DFT results

We ran transition-state theory on rev-vdW-DF2//r2SCAN+rVV10 on the etch step (*O)3SiF + COF2(g) → (*O)2SiF2 + *OCOF (COF2 breaking the Si-O back bond) on α-cristobalite SiO2(101) with 4.9 single silanols per nm² (1.63 nm² cell) (remark: r2SCAN+rVV10 missed its lab check on barriers) and found that its log10 of the forward rate per vacant site (s⁻¹) from the gas at a reactant partial pressure of 1 Torr and 25 °C is -23.8, its log10 of the forward rate per vacant site (s⁻¹) from the gas at a reactant partial pressure of 1 Torr and 250 °C is -13.3, its log10 of the forward rate per vacant site (s⁻¹) from the gas at a reactant partial pressure of 1 Torr and 600 °C is -7.5, its log10(k/s⁻¹) for barrier crossing from the adsorbed state at 25 °C is -19.0, its log10(k/s⁻¹) for barrier crossing from the adsorbed state at 250 °C is -6.0 and its log10(k/s⁻¹) for barrier crossing from the adsorbed state at 600 °C is 1.0. We ran LDA on Ga-doped monoclinic Hf0.5Zr0.5O2 (P21/c) with Ga on 12.5% of cation sites and charge-compensating vacancies on 3.12% of O sites (epitaxially strained to the (111) plane of the polar phase at 0% biaxial strain, in its own lowest-energy orientation, single Hf14Zr14Ga4O62 SQS) (remark: not checked against measurements; the monoclinic phase is strongly distorted) and found that its shortest pseudocubic lattice parameter is 5.019 Å, its intermediate pseudo-cubic cell parameter is 5.100 Å and its maximum pseudocubic lattice parameter is 5.314 Å. When the etch step (*NH)2(*O)SiF + H2O(g) → (*NH)(*O)SiF(OH) + *NH2 (H2O breaking the Si-N back bond) on a-Si2N2O slab carrying 1.7 NH2, 3.4 OH and 3.4 NH per nm² of surface (reactant geometry at the Si center: r(Si-F) = 1.59 Å, r(Si-O) = 1.64 Å, r(Si-N) = 1.69, 1.71 Å, the 1.71 Å bond dissociates, in-plane cell area 1.18 nm²) is calculated with transition-state theory on RPBE//r2SCAN+rVV10 (remark: r2SCAN+rVV10 missed its lab check on barriers; its edge-sharing tetrahedra may be unusually reactive; one patch of a glass that a learned potential made; one site of one small amorphous model; the surface is metastable, as it has a lower form), the log10 of the forward rate per vacant site (s⁻¹) from the gas at a reactant partial pressure of 1 Torr and 25 °C is -19.5, the log10 of the forward rate per vacant site (s⁻¹) from the gas at a reactant partial pressure of 1 Torr and 250 °C is -10.4 and the log10 of the forward rate per vacant site (s⁻¹) from the gas at a reactant partial pressure of 1 Torr and 600 °C is -5.4. When Mo(NH3)(CO)2* → Mo(CO)2* + NH3* on the Mo/N-terminated β-Mo2N(001) surface is calculated with harmonic transition-state theory on rev-vdW-DF2 (remark: this method missed its lab check on barriers; the surface itself rearranges), the decadic logarithm of the forward rate coefficient in s⁻¹ at 200 °C is 0.3, the decadic logarithm of the forward rate coefficient in s⁻¹ at 300 °C is 2.7 and the decadic logarithm of the forward rate coefficient in s⁻¹ at 400 °C is 4.4.